Calculated properties

DFT (r2SCAN) gives an O atom (bonded to 3 In and 1 Zn; 2.52 Å from the defect) at interstitial H (charge -1; as a hydroxyl; nearest metals Ga at 2.4 Å, In at 2.6 Å, Zn at 2.7 Å, In at 2.7 Å and In at 2.9 Å) in a-In–Ga–Zn–O with cation ratio In:Ga:Zn = 3:1:2 (remark: not checked against measurements; a learned potential made the glass; metals trap two of the electrons, and in HSE06 such forms are almost never as stable as charge +1; includes a lasting rearrangement of the glass; without the cell's charged background, about 0.2 eV higher per unit of positive charge; with the core hole its sign may differ) an initial-state O 1s binding-energy shift (relative to its element's mean in the defect-free film) of 0.43 eV and an initial-state O 1s binding-energy shift (relative to the same atom without the defect) of -0.05 eV.

r2SCAN+rVV10 predicts that Bi on S's site in free-standing monolayer 1T-HfS2 (remark: a lower bound, as the guest's own compounds aren't counted; not checked against measurements) has a formation energy when neutral (Hf-rich, with Bi from solid Bi) of 1.10 eV and a formation energy when neutral (S-rich, with Bi from solid Bi) of 3.71 eV.

r2SCAN+rVV10 predicts that the reaction B-N + HF → B-F + H-N of one molecule with one B-N bond in amorphous sp²-BN (at one 1.46 Å bond picked as typical, with the attacked B bonded to 3 N, and the leaving N to 3 B at angles of 121° and 129° to the bond) (remark: barely checked against measurements; the glass is a bond-switching model; probably about 0.2 eV too low, to judge by coupled cluster on molecules) has a transition-state energy (relative to the free gas and the empty glass) of 0.62 eV and an activation barrier (from the molecule's lowest state beside the bond) of 1.18 eV.

ωB97X-D3(BJ) predicts that gaseous Mo(iPrCp)2H2⁻ (doublet, anion of: dihydridobis(isopropylcyclopentadienyl)molybdenum) (remark: the ion is at best metastable) has a highest Hirshfeld spin population on one isopropylcyclopentadienyl ligand of 0.17 and a Hirshfeld spin population on each lone H on the central Mo of 0.

DFT (r2SCAN) predicts that S_Al substitution at the (101)[010] STGB in θ-CuAl2 (4.34 solute atoms per nm²) (remark: a lower structure of the clean boundary exists) has a shortest S-Al distance of 2.34 Å, a shortest S-Cu distance of 2.48 Å, a Bader charge of the S solute of -1.69 e and an expansion normal to the boundary, relative to the clean one of 0.26 Å.

scalar-relativistic Hartree-Fock predicts that a pair of neutral Ru and Pb atoms in vacuum (lowest electronic state found, head-on collision, by centre-of-mass energy) (remark: not checked against measurements) has a distance of closest approach (at 1000 eV) of 0.752 Å and a distance of closest approach (at 3000 eV) of 0.551 Å.

r2SCAN ΔSCF on r2SCAN+rVV10 geometries predicts that a Cl atom (bonded to Si; one of 2 alike) of intact adsorbed SiH2Cl2 on (2×2)-O_fcc/Ir(111) at θ_O = 0.25 (coverage 0.98 per nm²) (remark: not checked against measurements; at best metastable, as a reacted form is lower) has a core-level Cl 2p3/2 binding-energy shift (relative to Cl bonded to Si in gaseous SiH2Cl2, after adding the adsorbate-free surface's work function) of -1.02 eV, an initial-state part of the Cl 2p3/2 shift (relative to Cl bonded to Si in gaseous SiH2Cl2, after adding the adsorbate-free surface's work function) of 1.06 eV and a final-state (screening) part of the Cl 2p3/2 shift (relative to Cl bonded to Si in gaseous SiH2Cl2, after adding the adsorbate-free surface's work function) of -2.08 eV.

r2SCAN+rVV10 predicts that the band of the antisymmetric N-C stretch of CH3 bonded to N (mixed with the skeletal bend at Si bonded to two C and two N; one mode per cell) at the reacting site after the step N-H* + SiMe2(NMe2)2 → N-SiMe2(NMe2)* + HNMe2 on NH2/NH-terminated β-Si3N4(0001) (6.0 NH2 nm⁻², 6.0 NH nm⁻²) (1.5 nm² cell) (remark: not checked against measurements; the product may have lower forms) has an infrared intensity (per cell, field normal to the surface) of 3.9 km/mol.

r2SCAN + transition-state theory predicts that molecular H2 trapped interstitially in an amorphous In/Ga/Zn oxide, In:Ga:Zn = 5:1:3 (mean over sites beside voids) (remark: a learned potential made the glass; not checked against measurements) has a log10 of the lowest-barrier hop's rate per second (charge 0, from H2 to one H on metal and a hydroxyl, at 100 °C) of 7.5, a log10 of the lowest-barrier hop's rate per second (charge 0, from H2 to one H on metal and a hydroxyl, at 250 °C) of 8.9 and a log10 of the lowest-barrier hop's rate per second (charge 0, from H2 to one H on metal and a hydroxyl, at 400 °C) of 9.6.

DFT (r2SCAN) predicts that an O atom (neighbours Ga at 1.98 Å (which has 4 O), Zn at 2.05 Å (4 O), In at 2.16 Å (5 O), In at 2.18 Å (5 O); 2.38 Å from the defect) at an O vacancy holding one H (charge +1; as H on metal; the missing O was bonded to 1 In, 1 Ga and 2 Zn; nearest metals Ga at 1.8 Å, Zn at 2.0 Å, In at 2.1 Å, Zn at 2.7 Å and Zn at 3.0 Å) in a-In–Ga–Zn–O with cation ratio In:Ga:Zn = 5:1:6 (remark: not checked against measurements; a learned potential made the glass; without the cell's charged background, about 0.2 eV higher per unit of positive charge; with the core hole its sign may differ) has an initial-state O 1s binding-energy shift (relative to its element's mean in the defect-free film) of 0.79 eV and an initial-state O 1s binding-energy shift (relative to the same atom without the defect) of 0.71 eV.

r2SCAN-D4//ωB97X-D3(BJ) predicts that the gas-phase dissociative ionization e⁻ + HfCp2Br → HfCp2⁺ + Br + 2 e⁻ (remark: not checked against measurements) has a thermochemical threshold energy at 0 K of 10.18 eV.

r2SCAN+rVV10 gives monoclinic (P21/c) HfO2 (clamped to the polar phase's (011) plane at +3% biaxial strain, in its own lowest orientation) a density of 10.570 g/cm³ and an effective polar phonon frequency of 332 cm-1.